Task: estimate the DFT (r2SCAN) result for Zr5Sb4 (space group P6_3/mcm, No. 193).
Answer: average QTAIM charge of Zr 1.14 e and average QTAIM charge of Sb -1.43 e

Task: estimate the r²SCAN shifted to the HSE06 gap result for AlVO4-type AlPO4.
Answer: RI at 589 nm (33° from the c axis) 1.62, n (λ = 589 nm, E at 49° to b) 1.64 and n (λ = 589 nm, E at 41° to b) 1.65

Q: What does r²SCAN+U shifted to the HSE06 gap give for LaMnO4 (space group I41/amd)?
A: The n(0) is 2.06, the ion-clamped dielectric constant is 4.25, the real refractive index (589 nm) is 2.14, the long-wavelength birefringence is 0.178, the birefringence at a wavelength of 589 nm is 0.213 and the V-number is 16.

Task: estimate the DFT (r2SCAN) result for Cu5O4(AsO4)2 (space group P-1, No. 2).
Answer: separation of the two highest valence bands in the VBM spin channel 0.04 eV

Task: estimate the DFT (r2SCAN) result for Zr5Ga2Ge (space group I4/mcm).
Answer: average QTAIM charge of Zr 1.04 e, average QTAIM charge of Ga -1.62 e and average QTAIM charge of Ge -1.97 e

Task: estimate the DFT (r2SCAN) result for Mg7In2Ga (space group P3m1, No. 156).
Answer: unscreened plasma frequency 4.55 eV, rms electron group velocity at EF 7.58 ×10⁵ m/s, interconnect figure of merit ρλ 18.9 ×10⁻¹⁶ Ω m², minimum plasma frequency 4.09 eV, largest principal value of ωp 4.76 eV and product of bulk resistivity and mean free path (ρ0λ) along the optimal axis 17.2 ×10⁻¹⁶ Ω m²

Q: What does DFT (r2SCAN) give for Nb3V2B6 (space group Cmmm)?
A: The ε2^inter(0.5 eV) is 69, the ε2^inter(0.75 eV) is 43, the ε2^inter(1 eV) is 34, the ε2^inter(1.25 eV) is 34, the ε2^inter(1.5 eV) is 26 and the ε2^inter(2 eV) is 21.

Task: estimate the DFT (r2SCAN) result for HfTa2Ru3 (space group P4/mmm, No. 123).
Answer: distance between the nearest tantalum and ruthenium atoms 2.73 angstrom and distance between the nearest hafnium and ruthenium atoms 2.79 angstrom

Task: estimate the DFT (r2SCAN) result for Ca5Au2Sn (space group I4/mcm, No. 140).
Answer: average QTAIM charge of Ca 1.32 e, average QTAIM charge of Au -1.94 e and average QTAIM charge of Sn -2.72 e

Task: estimate the DFT (r2SCAN) result for YMg2Cu3 (space group P6_3/mmc, No. 194).
Answer: unscreened intraband plasma energy 4.73 eV, minimum unscreened plasma energy over polarizations 4.29 eV, lowest volume plasmon energy Ep 11.72 eV, plasmonic FOM (−Re ε/Im ε) at 633 nm 1.2, solar absorptance of an opaque sample 31 % and T_vis of a 10 nm film 41 %

Q: What does DFT (r2SCAN) give for A15 Ta3Sb?
A: The unscreened intraband plasma energy is 2.61 eV, the lowest volume plasmon energy Ep is 21.26 eV, the solar absorptance of an opaque sample is 43 %, the T_vis of a 10 nm film is 18 % and the mean interband ε″ (800–2500 nm) is 42.

Task: estimate the hybrid DFT (HSE06) result for BeAsBr (space group Cmcm, No. 63).
Answer: calculated band gap 2.1 eV

Q: What does r²SCAN+rVV10 give for C7H7N5O2S (space group P-1, No. 2)?
A: The Pugh ratio (K/G) is 1.85, the longitudinal elastic wave velocity (vl) is 3.64 km s⁻¹, the transverse sound velocity is 2.04 km s⁻¹, the average speed of sound is 2.27 km s⁻¹, the Debye temperature is 311 K and the minimum lattice thermal conductivity is 0.91 W/m·K.

Task: estimate the DFT (r2SCAN) result for SrMgAgGe2 (space group I-4m2).
Answer: magnitude of the Mg quadrupole coupling constant 4.00 MHz, highest pure quadrupole resonance frequency of magnesium 1.20 MHz, zz component of the Ag electric-field-gradient tensor in its principal axis system -3.36 ×10²¹ V/m², quadrupole asymmetry parameter for silver 0.00, zz component of the Ge electric-field-gradient tensor in its principal axis system -7.31 ×10²¹ V/m² and quadrupole asymmetry parameter for germanium 0.63

Q: What does DFT (r2SCAN) give for Sc2Co5SnB2 (space group P4/mbm)?
A: The unscreened plasma frequency is 2.47 eV, the rms electron group velocity at EF is 3.20 ×10⁵ m/s, the interconnect figure of merit ρλ is 28.1 ×10⁻¹⁶ Ω m², the minimum plasma frequency is 1.92 eV, the largest principal value of ωp is 3.31 eV and the product of bulk resistivity and mean free path (ρ0λ) along the optimal axis is 18.7 ×10⁻¹⁶ Ω m².

Task: estimate the DFT (r2SCAN) result for ScRhGe (space group Ima2, No. 46).
Answer: average QTAIM charge of Sc 1.60 e, average QTAIM charge of Rh -0.87 e and average QTAIM charge of Ge -0.72 e